First-principles data

CHC adsorbed on Ni-terminated δ-Ni2Si(100) (axes b < a < c), slab cell with a surface area of 1.05 nm²
functional: r2SCAN+rVV10//rev-vdW-DF2
remark: not checked against measurements
ΔEf per adsorbate at 6.7 nm^-2 vs. CH4(g) and H2(g), mean: 3.72 eV
ΔEf per adsorbate at 7.6 nm^-2 vs. CH4(g) and H2(g), mean: 3.80 eV

adlayer of NiCp on Si-terminated NiSi2(111), slab cell with a surface area of 1.54 nm²
functional: rev-vdW-DF2
remark: not checked against measurements
adlayer formation energy per adsorbate at 0.7/nm², with bulk Ni, gaseous CH4 and gaseous H2 as reference states: 4.63 eV
adlayer formation energy per adsorbate at 1.3/nm², with bulk Ni, gaseous CH4 and gaseous H2 as reference states: 4.59 eV
adlayer formation energy per adsorbate at 2.0/nm², with bulk Ni, gaseous CH4 and gaseous H2 as reference states: 4.61 eV
adlayer formation energy per adsorbate at 2.6/nm², with bulk Ni, gaseous CH4 and gaseous H2 as reference states: 4.59 eV
adlayer formation energy per adsorbate at 3.9/nm², with bulk Ni, gaseous CH4 and gaseous H2 as reference states: 5.26 eV

adlayer of TiCp on Al-terminated Al3Ti(110), slab cell with a surface area of 1.87 nm²
functional: r2SCAN+rVV10//rev-vdW-DF2
remark: not checked against measurements; may include the slab's own magnetism
adlayer formation energy per adsorbate at 1.1/nm², with bulk Ti, gaseous CH4 and gaseous H2 as reference states: 4.36 eV
adlayer formation energy per adsorbate at 2.1/nm², with bulk Ti, gaseous CH4 and gaseous H2 as reference states: 4.37 eV
adlayer formation energy per adsorbate at 2.7/nm², with bulk Ti, gaseous CH4 and gaseous H2 as reference states: 4.45 eV
adlayer formation energy per adsorbate at 3.2/nm², with bulk Ti, gaseous CH4 and gaseous H2 as reference states: 4.52 eV

NH2(ads) on Ir(211), slab cell with a surface area of 1.09 nm²
functional: RPBE//rev-vdW-DF2
remark: at best metastable in rev-vdW-DF2; lies above a mixture of thinner and denser layers in rev-vdW-DF2
ΔEf per adsorbate at 16.4 nm^-2 vs. NH3(g) and H2(g), mean: 1.07 eV

an adlayer of CH3O on Si-terminated IrSi(011) (axes b < a < c), 1.57 nm² cell
functional: RPBE//rev-vdW-DF2
remark: not checked against measurements; the surface itself rearranges; at best metastable in rev-vdW-DF2; may be far too high, as forms that rebuild the surface were set aside
mean formation energy per adsorbate at 10.8 per nm², referenced to CH4(g), H2O(g) and H2(g): 1.61 eV

adlayer of tmm on Al/Ru-terminated RuAl(110), 1.01 nm² cell, tmm: trimethylenemethane
functional: optB88-vdW//rev-vdW-DF2
remark: not checked against measurements
ΔEf per adsorbate at 1.0 nm^-2 vs. CH4(g) and H2(g), mean: 2.81 eV
ΔEf per adsorbate at 2.0 nm^-2 vs. CH4(g) and H2(g), mean: 2.87 eV
ΔEf per adsorbate at 3.0 nm^-2 vs. CH4(g) and H2(g), mean: 3.00 eV
ΔEf per adsorbate at 3.9 nm^-2 vs. CH4(g) and H2(g), mean: 3.36 eV

(110) facet of CoAl, Al/Co-terminated, with adsorbed NH, slab cell with a surface area of 0.91 nm²
functional: r2SCAN+rVV10//rev-vdW-DF2
remark: not checked against measurements; the surface itself rearranges; the slab's lower magnetic state isn't used
ΔEf per adsorbate at 13.2 nm^-2 vs. NH3(g) and H2(g), mean: -0.18 eV

adlayer of Cp on Al-terminated θ-CuAl2(001), slab cell with a surface area of 1.83 nm²
functional: optB88-vdW//rev-vdW-DF2
remark: not checked against measurements
ΔEf per adsorbate at 0.5 nm^-2 vs. CH4(g) and H2(g), mean: 4.92 eV
ΔEf per adsorbate at 1.1 nm^-2 vs. CH4(g) and H2(g), mean: 4.94 eV
ΔEf per adsorbate at 1.6 nm^-2 vs. CH4(g) and H2(g), mean: 4.93 eV
ΔEf per adsorbate at 2.2 nm^-2 vs. CH4(g) and H2(g), mean: 4.92 eV
ΔEf per adsorbate at 2.7 nm^-2 vs. CH4(g) and H2(g), mean: 4.89 eV
ΔEf per adsorbate at 3.8 nm^-2 vs. CH4(g) and H2(g), mean: 5.26 eV

cyclopentadienyl (Cp) adlayer on Co/Si-terminated CoSi2(110), slab cell with a surface area of 1.62 nm²
functional: RPBE//rev-vdW-DF2
remark: not checked against measurements
ΔEf per adsorbate at 0.6 nm^-2 vs. CH4(g) and H2(g), mean: 6.87 eV
ΔEf per adsorbate at 1.2 nm^-2 vs. CH4(g) and H2(g), mean: 6.62 eV
ΔEf per adsorbate at 1.9 nm^-2 vs. CH4(g) and H2(g), mean: 6.69 eV
ΔEf per adsorbate at 2.5 nm^-2 vs. CH4(g) and H2(g), mean: 6.80 eV
ΔEf per adsorbate at 3.7 nm^-2 vs. CH4(g) and H2(g), mean: 7.32 eV
ΔEf per adsorbate at 4.9 nm^-2 vs. CH4(g) and H2(g), mean: 7.66 eV

layer of N atoms adsorbed on Sc/Si-terminated ScSi(010) (lattice constants c < a < b), slab cell with a surface area of 1.16 nm²
functional: rev-vdW-DF2
remark: not checked against measurements; the surface itself rearranges
E_form per adsorbate (mean, 14.6 nm⁻², N2(g) reference): -1.42 eV
E_form per adsorbate (mean, 15.5 nm⁻², N2(g) reference): -1.39 eV

an adlayer of NH on Ru/Si-terminated CsCl-type RuSi(110), 0.97 nm² cell
functional: r2SCAN+rVV10//rev-vdW-DF2
remark: not checked against measurements; lies above a mixture of thinner and denser layers in rev-vdW-DF2
ΔEf per adsorbate at 6.2 nm^-2 vs. NH3(g) and H2(g), mean: -0.06 eV
ΔEf per adsorbate at 8.2 nm^-2 vs. NH3(g) and H2(g), mean: -0.06 eV

adlayer of CH3C on the Al-terminated (110) surface of Al3Ta, slab cell with a surface area of 1.4 nm²
functional: rev-vdW-DF2
remark: not checked against measurements; lies above a mixture of thinner and denser layers in rev-vdW-DF2
ΔEf per adsorbate at 5.0 nm^-2 vs. CH4(g) and H2(g), mean: 2.19 eV

adlayer of dmap on Ni/Si-terminated NiSi(111), 1.16 nm² cell, dmap: 1-dimethylamino-2-propoxide
functional: RPBE//rev-vdW-DF2
remark: not checked against measurements; may be far too high, as forms that rebuild the surface were set aside
coverage-dependent average formation energy per adsorbate, θ = 5.2 nm⁻², relative to CH4, H2O, NH3 and H2 in the gas phase: 7.99 eV

overlayer of CH3O on the Si-terminated hexagonal MoSi2(10-11) surface, slab cell with a surface area of 1.07 nm²
functional: rev-vdW-DF2
remark: not checked against measurements
mean formation energy per adsorbate at 0.9 per nm², referenced to CH4(g), H2O(g) and H2(g): -0.18 eV
mean formation energy per adsorbate at 1.9 per nm², referenced to CH4(g), H2O(g) and H2(g): -0.13 eV
mean formation energy per adsorbate at 2.8 per nm², referenced to CH4(g), H2O(g) and H2(g): -0.07 eV

SiCl(ads) on Rh(111), slab cell with a surface area of 1.01 nm²
functional: RPBE//rev-vdW-DF2
mean formation energy per adsorbate at 1.0 per nm², referenced to SiH4(g), HCl(g) and H2(g): -2.30 eV
mean formation energy per adsorbate at 3.0 per nm², referenced to SiH4(g), HCl(g) and H2(g): -2.29 eV
mean formation energy per adsorbate at 4.0 per nm², referenced to SiH4(g), HCl(g) and H2(g): -2.26 eV
mean formation energy per adsorbate at 5.0 per nm², referenced to SiH4(g), HCl(g) and H2(g): -2.23 eV
mean formation energy per adsorbate at 6.0 per nm², referenced to SiH4(g), HCl(g) and H2(g): -2.22 eV
mean formation energy per adsorbate at 7.0 per nm², referenced to SiH4(g), HCl(g) and H2(g): -2.18 eV

γ-TiAl(110) (Al-terminated) with an atomic H adlayer, slab cell with a surface area of 1.37 nm²
functional: r2SCAN+rVV10//rev-vdW-DF2
remark: not checked against measurements; the slab's lower magnetic state isn't used
E_form per adsorbate (mean, 13.1 nm⁻², H2(g) reference): -0.37 eV
E_form per adsorbate (mean, 17.5 nm⁻², H2(g) reference): -0.31 eV
E_form per adsorbate (mean, 21.9 nm⁻², H2(g) reference): -0.25 eV
E_form per adsorbate (mean, 23.4 nm⁻², H2(g) reference): -0.24 eV